DFT results

## TlLa6Hf10Se6S20 (space group C2/m)
r2SCAN results
bulk modulus: 37 GPa

## Ga4SbAsP2 (space group Pmn21)
the study of doping limits (r2SCAN+rVV10, against HSE06's band edges) results
p-type doping limit above the VBM: -0.99 eV
n-type doping limit (E_CBM − EF): -0.08 eV

## CaMg(CO3)2 (space group Pnnm, no. 58)
r2SCAN results
ρ_calc: 2.74 g/cm³
E_coh: 5.85 eV per atom
measured: CaMg(CO3)2 (dolomite, R-3): density = 2.9 g/cm³ (specific gravity)

## Ba2O (space group Pa-3, no. 205)
r2SCAN results
calculated VBM–CBM gap: 0.27 eV

## zinc-blende GaSb (space group F-43m)
the study of doping limits (r2SCAN, against HSE06's band edges) results
p-type doping limit above the VBM: -0.84 eV
n-type doping limit (E_CBM − EF): -0.27 eV

## Pr2Ru3Ge5 (space group P4/mnc, no. 128)
r2SCAN results
formation energy: -0.67 eV per atom

## Na2WO4 (space group C2/c)
r2SCAN results
bulk modulus: 33 GPa

## RbTa8B2Te8 (space group Cm, no. 8)
r2SCAN results
ρ_calc: 8.07 g/cm³
ΔE vs. competing phases: -23 meV per atom
E_coh: 5.61 eV per atom
Fermi-level density of states: 0.43 per eV per atom

## In2SbSeS (space group P-3m1, no. 164)
r2SCAN+rVV10 results
cell volume per atom: 29.6 Å³/atom

## (010) Zr3InN surface (space group Cmcm, no. 63)
r2SCAN+rVV10 results
workfunction: 4.02 eV

## Ca3Pr22C8Br40 (space group P-1, no. 2)
r2SCAN+rVV10 results
ρ_calc: 4.95 g/cm³
ΔE vs. competing phases: 40 meV per atom

## WN2 (space group P6_422, no. 181)
HSE06 results
net spin moment: 0.00 μ_B/atom

## (210) AlSb surface
r2SCAN results
specific surface energy: 0.87 J m-2

## ScTe (space group P4_2/mcm, no. 132)
r2SCAN+rVV10 results
formation energy: -1.29 eV per atom

## (011) Sc2Os surface (space group Pnma, no. 62)
r2SCAN results
specific surface energy: 1.47 J m-2

## Nb6Si2O11 (space group P-3m1, no. 164), ion: Cu, by: interstitial, directions: 1
r2SCAN (on a learned potential's structures, which DFT didn't relax again where its forces were small, with any size correction from that potential's own relaxations) results
diffusion barrier of interstitial copper along the most favourable path: 3.64 eV

## BaCaH4 (space group P4/nmm, no. 129)
HSEsol results
net spin moment: 0.00 μ_B/atom

## (10-12) BaAc2GeSe2 surface (space group P-3m1, no. 164)
r2SCAN+rVV10 results
specific surface energy: 0.61 J m-2

## NbTeSe (space group P-3m1, no. 164)
r2SCAN+rVV10 results
remark: the magnetic order is undecided
net spin moment: 0.30 μ_B/atom

## LiScZrSn2Ta2O13 (space group P2_1, no. 4)
HSE06 results
cell volume per atom: 11.6 Å³/atom

## Th3W4N12 (space group Amm2, no. 38)
r2SCAN results
cell volume per atom: 13.3 Å³/atom

## AlS (space group R3m, no. 160)
HSE06 results
calculated VBM–CBM gap: 2.15 eV

## K3Ir9In3Sn8 (space group R32)
r2SCAN results
ρ_calc: 9.39 g/cm³
ΔE vs. competing phases: 57 meV per atom
E_coh: 4.56 eV per atom
Fermi-level density of states: 0.66 per eV per atom

## NpPt3 (space group P6_3/mmc, no. 194)
PBEsol results
net spin moment: 0.75 μ_B/atom